According to HSE06, Ni<sub>2</sub>PtMn (I-4m2) has an average DOS within approximately ±0.4 eV of the Fermi level of 0.337 states/eV per atom, a spin polarization near E<sub>F</sub> of -33.62 % and a largest on-site spin moment of 4.265 μ_B. At the rVV10 level, NbO2 (R3m) shows an average DOS within approximately ±0.4 eV of the Fermi level of 0.631 states/eV per atom. According to LDA, Au<sub>2</sub>SbSe (Cm) has an average DOS within approximately ±0.4 eV of the Fermi level of 0.376 states/eV per atom. According to r2SCAN, Ni<sub>2</sub>CoCa<sub>2</sub> (C2/m) (remark: not the ground state) has an average DOS within approximately ±0.4 eV of the Fermi level of 0.632 states/eV per atom, a Hill-averaged shear modulus G<sub>H</sub> of 33.06 GPa, a Young's modulus (Voigt–Reuss–Hill average) of 85.42 GPa, a highest phonon frequency at q = 0 for the cell used in the calculation of 252.7 cm⁻¹, a largest on-site spin moment of 1.847 μ_B and a ν<sub>VRH</sub> of 0.292. At the PBEsol level, In<sub>2</sub>AuAgZr<sub>8</sub> (C2/m) (+3% equibiaxial strain in (001)) shows an average DOS within approximately ±0.4 eV of the Fermi level of 0.981 states/eV per atom and a ⟨σ<sub>∥</sub>⟩ (tension positive) of 2.570 GPa. At the r2SCAN level, CrPd2 (Fmmm) shows an average DOS within approximately ±0.4 eV of the Fermi level of 0.792 states/eV per atom, a highest phonon frequency at q = 0 for the cell used in the calculation of 259.8 cm⁻¹ and a largest on-site spin moment of 3.243 μ_B. According to PBEsol, GaIn<sub>5</sub>Co<sub>4</sub>Mn<sub>2</sub> (I4/mmm) has an average DOS within approximately ±0.4 eV of the Fermi level of 0.730 states/eV per atom, a spin polarization near E<sub>F</sub> of -9.23 %, a Hill-averaged shear modulus G<sub>H</sub> of 58.89 GPa, a Young's modulus (Voigt–Reuss–Hill average) of 153.0 GPa, a highest phonon frequency at q = 0 for the cell used in the calculation of 255.4 cm⁻¹ and a largest on-site spin moment of 3.047 μ_B. At the HISS level, NbCa<sub>3</sub>O<sub>4</sub> (P2/c) (cell parameters taken from Ca<sub>3</sub>VO<sub>4</sub>) shows an average DOS within approximately ±0.4 eV of the Fermi level of 0.119 states/eV per atom. According to HSE12s, Ru<sub>3</sub>Nb<sub>2</sub>Ti (P4/mmm) has an average DOS within approximately ±0.4 eV of the Fermi level of 0.708 states/eV per atom. According to SG4, MoNb<sub>7</sub>C<sub>4</sub> (P3m1) has an average DOS within approximately ±0.4 eV of the Fermi level of 0.477 states/eV per atom and a ΔE<sub>mix</sub> vs. P-3m1 Mo<sub>2</sub>C and P-3m1 Nb<sub>2</sub>C of -10.34 meV atom⁻¹. According to r2SCAN, MoCr<sub>3</sub>W<sub>2</sub> (Amm2) has an average DOS within approximately ±0.4 eV of the Fermi level of 0.627 states/eV per atom, a highest phonon frequency at q = 0 for the cell used in the calculation of 337.4 cm⁻¹ and a ΔE<sub>mix</sub> vs. I4/mmm WCr<sub>2</sub> and I4/mmm WMo<sub>2</sub> of 37.09 meV atom⁻¹. At the TASK level, In<sub>3</sub>Ga<sub>3</sub>As<sub>4</sub>Bi<sub>2</sub> (P3m1) shows an average DOS within approximately ±0.4 eV of the Fermi level of 0.059 states/eV per atom. According to r2SCAN, NbZrGe (P4/nmm) has an average DOS within approximately ±0.4 eV of the Fermi level of 0.446 states/eV per atom and a highest phonon frequency at q = 0 for the cell used in the calculation of 286.5 cm⁻¹. At the r2SCAN+SOC level, BiZrTi (I4/mmm) shows an average DOS within approximately ±0.4 eV of the Fermi level of 1.028 states/eV per atom. According to r2SCAN, SnAg<sub>4</sub>Au (Pm) has an average DOS within approximately ±0.4 eV of the Fermi level of 0.255 states/eV per atom. According to optB88-vdW+U, RuMgO<sub>4</sub> (Pnc2) has an average DOS within approximately ±0.4 eV of the Fermi level of 0.651 states/eV per atom. According to LDA, GaAl (Cm) has an average DOS within approximately ±0.4 eV of the Fermi level of 0.244 states/eV per atom. According to PBEsol, Cu<sub>3</sub>Co<sub>6</sub>NbTa<sub>2</sub> (Immm) has an average DOS within approximately ±0.4 eV of the Fermi level of 0.556 states/eV per atom, a Hill-averaged shear modulus G<sub>H</sub> of 61.61 GPa, a Young's modulus (Voigt–Reuss–Hill average) of 170.2 GPa, a highest phonon frequency at q = 0 for the cell used in the calculation of 268.8 cm⁻¹, a ΔE<sub>mix</sub> vs. Fm-3m NbCo<sub>2</sub>Cu and Fm-3m TaCo<sub>2</sub>Cu of 0.081 meV atom⁻¹ and a ν<sub>VRH</sub> of 0.382. According to PBEsol, BaWO3 (Pm-3m) has an average DOS within approximately ±0.4 eV of the Fermi level of 0.334 states/eV per atom. At the HSE06 level, TiZr<sub>4</sub>TaN<sub>6</sub> (P4mm) shows an average DOS within approximately ±0.4 eV of the Fermi level of 0.302 states/eV per atom. At the PBEsol level, Ni<sub>5</sub>Au (Cmmm) shows an average DOS within approximately ±0.4 eV of the Fermi level of 1.510 states/eV per atom, a spin polarization near E<sub>F</sub> of -61.76 % and a largest on-site spin moment of 0.604 μ_B. At the r2SCAN level, HfGeS (P4/nmm) (remark: doubtful) shows an average DOS within approximately ±0.4 eV of the Fermi level of 0.089 states/eV per atom. At the r2SCAN level, Rh2Ni4AlGe5 (I4/mmm) shows an average DOS within approximately ±0.4 eV of the Fermi level of 0.522 states/eV per atom. At the HSE06 level, SrMnCoAs2 (F222) shows an average DOS within approximately ±0.4 eV of the Fermi level of 0.051 states/eV per atom, a spin polarization near E<sub>F</sub> of 11.90 % and a largest on-site spin moment of 4.320 μ_B. At the optB86b-vdW level, ZnIr<sub>2</sub>Mo (Cmmm) shows an average DOS within approximately ±0.4 eV of the Fermi level of 0.540 states/eV per atom. At the r2SCAN level, BiAuSr (F-43m) shows an average DOS within approximately ±0.4 eV of the Fermi level of 0.122 states/eV per atom. According to PBEsol, tungsten(VI) sulfide (Imma) has an average DOS within approximately ±0.4 eV of the Fermi level of 0.521 states/eV per atom and a highest phonon frequency at q = 0 for the cell used in the calculation of 494.6 cm⁻¹. According to r2SCAN, monoclinic La₃Y₂LuSb₃Bi₃ (#8) has an average DOS within approximately ±0.4 eV of the Fermi level of 0.125 states/eV per atom, a highest phonon frequency at q = 0 for the cell used in the calculation of 158.9 cm⁻¹ and a ΔE<sub>mix</sub> vs. R3m LaYSbBi and R3m LaLuSbBi of 1.141 meV atom⁻¹. According to PBEsol, SnInCu<sub>10</sub> (C2/m) (remark: doubtful: it relaxed to a cell whose proportions differ from the given one's by over 8%) has an average DOS within approximately ±0.4 eV of the Fermi level of 0.286 states/eV per atom, a highest phonon frequency at q = 0 for the cell used in the calculation of 240.2 cm⁻¹ and a ΔE<sub>mix</sub> vs. Cmmm Cu<sub>5</sub>Sn and Cmmm Cu<sub>5</sub>In of -1.923 meV atom⁻¹. At the MS-B86bl level, 4Hb-TaS2 (P63/mmc) (-2.25% biaxial strain in the (11-20) plane, other dimensions held) shows an average DOS within approximately ±0.4 eV of the Fermi level of 0.490 states/eV per atom. At the BEEF-vdW level, GaFe<sub>3</sub>Sb<sub>2</sub> (P6/mmm) shows an average DOS within approximately ±0.4 eV of the Fermi level of 0.946 states/eV per atom and a largest on-site spin moment of 1.916 μ_B. According to LDA, Ta2AgPd3 (Pm) has an average DOS within approximately ±0.4 eV of the Fermi level of 0.647 states/eV per atom.